Simulation summary

We ran r²SCAN on PtNi3 (R-3m) (remark: without LO-TO splitting) and found that its highest Γ-point phonon frequency is 264 cm-1.

When ZnCd2Se3 (#156) (uniaxial [0001] strain of -3%, laterally clamped) is calculated with r²SCAN (remark: without LO-TO splitting), the highest Γ-point phonon frequency is 240 cm-1.

We ran r²SCAN on TiSSe (Pnma) (remark: without LO-TO splitting) and found that its highest Γ-point phonon frequency is 384 cm-1.

We ran PBEsol on SrCaPt2Zn (#44) (remark: without LO-TO splitting) and found that its highest Γ-point phonon frequency is 208 cm-1.

We ran r²SCAN on YSc5AlN7 (#160) (remark: without LO-TO splitting) and found that its highest Γ-point phonon frequency is 690 cm-1.

We ran r²SCAN on Bi2O2Se (#139) (P = 5 GPa) (remark: without LO-TO splitting) and found that its highest Γ-point phonon frequency is 461 cm-1.

When MgTe (P42/mnm) is calculated with PBEsol (remark: without LO-TO splitting), the highest Γ-point phonon frequency is 273 cm-1.

We ran PET-OMAD-S+D3(BJ) (machine-learned potential) on Al2Se2ClBr (#8) (lattice fixed to that of Al2Te2ClBr) (remark: without LO-TO splitting) and found that its highest Γ-point phonon frequency is 527 cm-1.

We ran PET-OMAD-S (machine-learned potential) on ZrRh3 (#221) (lattice fixed to that of TiRh3) (remark: without LO-TO splitting) and found that its highest Γ-point phonon frequency is 268 cm-1.

When Ta2Se (P4/nmm) (+2.4% uniaxial strain along [100]) is calculated with r2SCAN+D3(BJ) (remark: without LO-TO splitting), the highest Γ-point phonon frequency is 221 cm-1.

We ran PBEsol on Na2Li2BaP2 (#166) (remark: without LO-TO splitting) and found that its highest Γ-point phonon frequency is 357 cm-1.

We ran HISS on Ti2AlC (#166) (remark: without LO-TO splitting) and found that its highest Γ-point phonon frequency is 683 cm-1.

When IrPtGe4 (#123) is calculated with r²SCAN (remark: without LO-TO splitting), the highest Γ-point phonon frequency is 226 cm-1.

When V2TiSiC4 (#156) is calculated with r²SCAN (remark: without LO-TO splitting), the highest Γ-point phonon frequency is 748 cm-1.

We ran r²SCAN on Ba2TaO4 (#139) (P = 4 GPa) (remark: without LO-TO splitting) and found that its highest Γ-point phonon frequency is 578 cm-1.

When TlMnF6 (#148) is calculated with r²SCAN (remark: without LO-TO splitting), the highest Γ-point phonon frequency is 495 cm-1.

We ran PBEsol on Mg2Zn2S3Te (#160) ((0001) plane strained biaxially by -0.75%) (remark: without LO-TO splitting) and found that its highest Γ-point phonon frequency is 393 cm-1.

We ran HSE06 on Ti4ZnInO2 (P-6m2) (remark: without LO-TO splitting) and found that its highest Γ-point phonon frequency is 475 cm-1.

We ran r²SCAN on Zn5SSe4 (#160) (remark: without LO-TO splitting) and found that its highest Γ-point phonon frequency is 317 cm-1.

When PtTe2 (P-3m1) (+2.25% shear strain between [1-100] and [11-20]) is calculated with PET-MAD-S 1.6 (machine-learned potential) (remark: without LO-TO splitting), the highest Γ-point phonon frequency is 164 cm-1.

We ran PBEsol on FrK3Br4 (#65) (lattice fixed to that of FrRb3Br4) (remark: without LO-TO splitting) and found that its highest Γ-point phonon frequency is 112 cm-1.

We ran PBEsol on TiVW2 (#216) (remark: without LO-TO splitting) and found that its highest Γ-point phonon frequency is 280 cm-1.

When HfSn3S3Se5 (#156) (+0.5% uniaxial deformation along [11-20]) is calculated with rVV10 (remark: without LO-TO splitting), the highest Γ-point phonon frequency is 296 cm-1.

We ran PBEsol on La2Zn2PSbO2 (#99) (+1.5% uniaxial deformation along [100]) (remark: without LO-TO splitting) and found that its highest Γ-point phonon frequency is 412 cm-1.

When SnSi9 (#82) is calculated with GFN1-xTB (tight binding) (remark: without LO-TO splitting), the highest Γ-point phonon frequency is 459 cm-1.

We ran PBEsol on Zn2SnSeS3 (#8) (remark: without LO-TO splitting) and found that its highest Γ-point phonon frequency is 334 cm-1.

When Hf2ZnGa (#38) is calculated with PBEsol (remark: without LO-TO splitting), the highest Γ-point phonon frequency is 248 cm-1.

We ran r²SCAN on Si7C (#25) (-1.2% uniaxial deformation along [010]) (remark: without LO-TO splitting) and found that its highest Γ-point phonon frequency is 710 cm-1.

When Mo3N (#187) is calculated with HSE06 (remark: without LO-TO splitting), the highest Γ-point phonon frequency is 590 cm-1.

When CaCuTeF (#129) ((001) plane strained biaxially by +1.5%) is calculated with r²SCAN (remark: without LO-TO splitting), the highest Γ-point phonon frequency is 276 cm-1.

We ran PBEsol on Ta2NbGa2 (P4/mbm) (on the lattice of Ta2NbSi2) (remark: without LO-TO splitting) and found that its highest Γ-point phonon frequency is 333 cm-1.

We ran LDA on NiAgIn4 (#123) (remark: without LO-TO splitting) and found that its highest Γ-point phonon frequency is 198 cm-1.